Calculated properties

HfZr3BN3(100) surface (Pm-3m) / PET-MAD, on structures that it relaxed and DFT didn't (remark: on the HfZrN2 side of (100), O next to Hf, H to Hf and N) / energy barrier for H2O(ads) dissociation from a machine learning force field (MLFF), with structures optimised by the same model 0.18 eV / E_TS for H2O dissociation (relaxed and evaluated with an ML potential) -0.56 eV
α-boron oxide(01-11) surface / PET-MAD, on structures that it relaxed and DFT didn't (remark: on (01−11), O next to B, H to O) / energy barrier for H2O(ads) dissociation from a machine learning force field (MLFF), with structures optimised by the same model 0.87 eV / E_TS for H2O dissociation (relaxed and evaluated with an ML potential) -0.21 eV / MLIP energy of adjacent coadsorbed H2O fragments (MLIP-relaxed structures) -1.03 eV